Q: What does r²SCAN+D4 give for Cl4SSc4Se3 in Pm?
A: The B0 is 23 GPa.

Q: What does r²SCAN+rVV10 give for a CuTaTe4Zn(001) slab in I222?
A: The γ_surf is 0.2 J/m².

Q: What does r²SCAN+rVV10 give for the (112) face of GeS2 (germanium disulphide) in I212121?
A: The γ_surf is 0.5 J/m².

Task: estimate the DFT-r2SCAN result for AuRuTa2 in P4/nmm.
Answer: magnetic moment per atom 0.0 μB/atom

Task: estimate the DFT-HSE06 result for KLiO in P63/mmc.
Answer: magnetic moment per atom 0.0 μB/atom

Q: What does DFT-HSE06 give for SrSiO3 in Pm-3m?
A: The computed VBM–CBM gap is 4.7 eV.

Q: What does DFT-HSE06 give for In24ORa28Se19 in Cm?
A: The computed VBM–CBM gap is 0.0 eV.

Task: estimate the r²SCAN+rVV10 result for P2Ra2S6 in R-3m.
Answer: density 4.56 g cm⁻³, signed distance to the hull of all other phases (positive above) 11 meV/atom and cohesive energy of the solid 4.25 eV per atom

Task: estimate the DFT-r2SCAN result for CoAu3Sb8 in R-3.
Answer: magnetic moment per atom 0.0 μB/atom

Task: estimate the DFT-r2SCAN result for Ta2O5 (ditantalum pentoxide) in I4/m.
Answer: E_form -3.1 eV per atom
In experiments on Ta2O5 (β), the formation enthalpy is -489 kcal/mol (powder, 298.15 K, combustion bomb calorimetry).

Task: estimate the r²SCAN+rVV10 result for K2TaNbTe4 in P-6m2.
Answer: E_form -0.7 eV per atom

Task: estimate the DFT-r2SCAN result for Al2Se3 (dialuminum triselenide) in Cc.
Answer: computed smallest direct band-gap energy Eg,dir 2.54 eV
Experimentally, Al2Se3 (Cc) has a band gap of 3.1 eV (α, monoclinic).